{"formula": "Ni2Tl2RbF7", "sg": "I4/mmm, #139", "xc": "r²SCAN+U", "calculated E_g [eV]": 4.16}